compound & space group & case & functional & calculated minimum direct energy gap [eV] \\
\hline
Ba2H3I & P-3m1 & (11-20) surface, 11.1 Å film & PBEsol & 2.335 \\
HgS$_3$Zn$_2$ & R3m & (11$\bar{2}$0) facet, film 5.8 angstroms in thickness & HSEsol & 2.908 \\
Mg5SSe4 & Immm & (010) surface, 8.1 Å film & vdW-DF & 2.286 \\
PtSSe & P$\bar{3}$m1 & sheet, 2 monolayers & r2SCAN+D3(BJ) & 1.450 \\